BEEF-vdW run on ordered EuMg2Si0.5Ge1.5 in Amm2 (remark: doubtful: it includes the strain energy of another functional's geometry) finished: ΔH_f = -0.4 eV per atom
DFT-PBEsol run on AgInSn3 in C2/m finished: ΔH_f = 0.0 eV per atom
MS2 run on ordered Sn0.75Si0.75Ge0.5C in Cm (remark: doubtful: it includes the strain energy of another functional's geometry) finished: ΔH_f = 0.5 eV per atom
SevenNet-0 (machine-learned potential) run on MoW2Ta3 in Cmmm finished: ΔH_f = -0.2 eV per atom
DFT-r2SCAN run on In4Hf3 in P4/mbm finished: ΔH_f = -0.1 eV per atom
DFT-r2SCAN run on BaMg2AuZn in I4mm finished: ΔH_f = -0.4 eV per atom
r²SCAN+rVV10 run on Ti2CoCu in P4mm (remark: doubtful: it includes the strain energy of another functional's geometry) finished: ΔH_f = -0.1 eV per atom
DFT (LDA) run on Al3CuRu2 in Pmma (remark: doubtful: it includes the strain energy of another functional's geometry) finished: ΔH_f = -0.5 eV per atom
PBEsol+D3(BJ) run on Ag2In2SeTe3 in C2 (remark: doubtful: it includes the strain energy of another functional's geometry) finished: ΔH_f = -0.1 eV per atom
DFT-r2SCAN run on TiRhCu in Cmcm finished: ΔH_f = -0.5 eV per atom
DFT-PBEsol run on AlCoLa in C2/m finished: ΔH_f = -0.4 eV per atom
AM05 run on Au5Ti3 in P4/mmm (remark: doubtful: it includes the strain energy of another functional's geometry) finished: ΔH_f = -0.4 eV per atom